Computed values

α-cristobalite SiO2(101) surface with 4.9 single silanol groups per nm², band of the O-H stretch of hydrogen-bonded OH bonded to Si (one mode per cell) at the reacting site after the step O-HfI3* + H2S → O-HfI2(SH)* + HI (earlier: HfI4 binds at O-H and loses I as HI), cell area 1.6 nm² by PBEsol (remark: not checked against measurements; the product may have lower forms) → IR intensity per cell with the field normal to the surface 250 km/mol
Sn(NMe2)4 adsorbed on bare θ-TaN(0001), ending in Ta, non-dissociative adsorption, θ = 1.12 nm⁻² by r²SCAN+rVV10 (remark: the surface is metastable, as it has a lower form; at best metastable, as a reacted form is lower in r2SCAN+rVV10) → minimum H-Ta distance between adsorbate H and surface Ta 2.23 Å, largest change in C–H bond distance upon adsorption 0.042 Å, largest change in Sn–N bond distance upon adsorption 0.031 Å, largest change in C–N bond distance upon adsorption -0.024 Å
INT2 for cleavage of the Si-Si bond of the silicon model cluster Si(SiH3)(OH)2-SiH3 by OH⁻ in aqueous solution, 6 further explicit waters, etchant at 1 mol/L, associative path; at this point: with the bond broken and a new group on the center by B3LYP-D4/C-PCM → Si–Si distance to the leaving group 4.109 Å
a shorted capacitor of polar (Pca21) Hf0.5Zr0.5O2 (001) on Ti-ended TiN(111) and under Ta-ended TaN(111), 8 cation planes thick, ordered alloy, rock-salt TiN and rock-salt TaN strained to fit the film, abrupt single-domain model, polarization counted from cubic fluorite, polarized away from the top interface, planes counted from the interface that the polarization points away from by r²SCAN+rVV10 (remark: not checked against measurements; an electrode reconstructed; the film became distorted at an interface) → layer-projected DOS at the Fermi energy, cation layer 7 0.058 per eV per cation, layer-projected DOS at the Fermi energy, cation layer 8 0.31 per eV per cation
wurtzite AlN in P63mc, Os on Al's site, net spin 0 μB at charge +1 and 1 μB at charge 0 by DD-r²SCAN (remark: from an extrapolated curve; such barriers missed their lab check, and real ones can be far lower) → classical thermal barrier for electron capture from the 1D configuration-coordinate model, starting charge state +1 1.71 eV
the reaction Ir(cod)(Cp)* → Ir(cod)* + (Cp)* on Ir(211), cod: 1,5-cyclooctadiene by rev-vdW-DF2 (remark: this method puts whole depositions too far uphill; an adsorbate's ring lies on the surface, and has nearly left its metal) → ΔE_rxn (species adsorbed separately) -1.90 eV
aminated monoclinic-phase HfO2(001) surface with 3.8 nm⁻² bridging NH2 plus 3.8 nm⁻² bridging OH, band of the bend of NH bonded to two Hf and Mo (the higher in wavenumber of 2 such; one mode per cell) at the reacting site after the step N-H* + MoO2Cl2 → N-MoO2Cl* + HCl, cell area 1.1 nm² by PBEsol (remark: not checked against measurements; the product may have lower forms) → IR intensity per cell with the field normal to the surface 19 km/mol
β-gallium sesquioxide, complex formed by beryllium on the gallium site and aluminum on the gallium site (Be_Ga–Al_Ga), charge +1, spin 1, on the Ga site with 4 O at a mean 1.84 Å and the Ga site with 6 O at a mean 2.00 Å, about C1 symmetry, nucleus: O with 1 Be at 1.80 Å and 2 Ga at 2.16 to 2.18 Å, with the most spin by r²SCAN on HSE06 geometries → ¹⁷O quadrupolar coupling constant CQ -12.4 MHz, atomic spin population (Voronoi partitioning) 0.857 electrons
oxidation of the Si–Ge bond in the SiGe cluster model Si(OH)F2-GeH3 by H2O2 in aqueous solution, microsolvated by 3 additional H2O, c(etchant) = 1 mol/L, oxidation in multiple steps by ωB97M-V/C-PCM//B3LYP-D4 (remark: this method missed its lab check) → complexation free energy at 25 °C (reactant complex minus separated reactants) 31.0 kJ/mol, G(adduct intermediate) − G(separated reactants) at 25 °C 52.1 kJ/mol, Gibbs free energy of TS2 (Ge–O bond formation, Si–Ge and O–O bond cleavage, H transfer) relative to the separated reactants at 25 °C 75.2 kJ/mol, Gibbs free energy of the product complex relative to the separated reactants at 25 °C -453.5 kJ/mol
ZrSi2 in Cmcm, O trapped at a vacancy of Si, the lowest of the inequivalent Si sites by r²SCAN+rVV10 on rescaled r²SCAN geometries (remark: not checked against measurements) → log₁₀(N_vac/N_host) for a trapped O fraction of 0.5 at T = 100 °C -16.0, log₁₀(N_vac/N_host) for a trapped O fraction of 0.5 at T = 400 °C -9.1, log₁₀(N_vac/N_host) for a trapped O fraction of 0.5 at T = 800 °C -5.9
amorphous Ga-Zn-O with Ga:Zn = 1:5, Zn atom (bonded to 4 O; 3.31 Å from the defect) at an O vacancy (charge +2; the missing O was bonded to 1 Ga and 2 Zn; nearest metals Zn at 2.2 Å, Zn at 2.3 Å, Ga at 2.7 Å, Ga at 3.1 Å and Zn at 3.3 Å) by r²SCAN (remark: such values missed their lab check; a learned potential made the glass; includes a lasting rearrangement of the glass) → electric quadrupole interaction constant C_Q(⁶⁷Zn) 46.9 MHz, η (EFG) 0.21
Si2H6 on Co/Si-terminated CoSi(100) with 13.7 preadsorbed Si atoms per nm², surface cell area 1.17 nm² by optB88-vdW//rev-vdW-DF2 (remark: the same calculation in rev-vdW-DF2 missed its lab check on clean surfaces) → E_ads (negative if bound) -0.48 eV